Computed values

HISS+SOC predicts that the (11-20) surface of iridium trifluoride (IrF3) [R-3c] (4.9 Å thick film) has an E_vac − E_VBM of 8.34 eV.
PET-MAD-S 1.6 (machine-learned potential) gives K_La in Pd4LaSe2 [P4_2/mnm] (1 of 4 replaced) a substitution energy of 2.49 eV.
DFT (PBEsol) predicts that the (001) surface of Ni3CoFe [Cmcm] (6.9 Å thick film) has an E_vac − EF of 4.82 eV.
MS1 predicts that Zn3Mo [Pm-3m] has a near-Fermi-level density of states (DOS, window half-width ≈ 0.2 eV) of 0.219 states/eV per atom and a mean Fermi speed of 5.272 10⁵ m/s.
r2SCAN+SOC predicts that the (11-20) surface of C40 tantalum disilicide [P6_422] (5.6 Å thick film) (remark: doubtful: it includes the strain energy of another functional's geometry) has a surface formation energy of 2.42 J/m2.
DFT (r2SCAN) gives a neutral Ga vacancy in LaGa3 [P63/mmc] (24-atom cell) a near-Fermi-level density of states (DOS, window half-width ≈ 0.4 eV) of 0.379 states/eV per atom.
SevenNet-0 (machine-learned potential) predicts that Pt4Ni2Fe [Immm] has a compression modulus of 218 GPa.
Experimentally, U2N3 (Ia-3) has a formation enthalpy of -169 kcal/mol (298 K). hybrid DFT (HSE06) predicts that U2N3 [P-3m1] (remark: doubtful: it includes the strain energy of another functional's geometry) has a formation enthalpy of -1.63 eV atom⁻¹.
PET-OMAD-S (machine-learned potential) gives I_Se in HgPd5Se [P4/mmm] (1 of 4 replaced) a substitution energy of 1.46 eV.
BEEF-vdW gives Mo_Ti in Heusler AlPd2Ti [Fm-3m] (1 of 8 replaced) a near-Fermi-level density of states (DOS, window half-width ≈ 0.4 eV) of 0.808 states/eV per atom.
TPSS predicts that Pt8Sr2Sb5P7 [P1] (remark: doubtful: it includes the strain energy of another functional's geometry) has an energy relative to the composition-weighted average of SrPt4Sb6 and SrPt4P6 in their C2/c forms of 63.68 meV per atom.
hybrid DFT (HSE06) predicts that Sn4SO7 [R3] has an optical absorption threshold at 10 per micron of 3.779 eV, a R(589 nm) of 17.35 %, a refractive index at 589 nm of 2.397, a refractive index at 193 nm of 2.275 and a 193 nm extinction coefficient of 0.982.